{"formula": "monoclinic RuBiSb(110) surface", "sg": "P21/c", "case": "8.7 Å film", "xc": "DFT-r2SCAN", "mean distance to the nearest neighbour [Å]": 2.594, "distance between the film's outermost nuclei [Å]": 9.040, "shortest distance between two atoms [Å]": 2.520}
{"formula": "monoclinic V2NiSi2(001) surface", "sg": "C2/m", "case": "22.8 Å film", "xc": "HSE03", "remark": "doubtful: it includes the strain energy of another functional's geometry", "surface energy [J/m2]": 2.68}
{"formula": "hexagonal Au2Cu(10-10) surface", "sg": "P-62m", "case": "6.5 Å film", "xc": "DFT-PBEsol", "work function [eV]": 5.14}
{"formula": "orthorhombic CaFeOSe", "sg": "Pnma", "case": "neutral missing Ca atom (v_Ca), 32-atom cell, from the pure elements", "xc": "DFT-HSE06", "remark": "doubtful: it includes the strain energy of another functional's geometry", "formation energy [eV]": 5.25}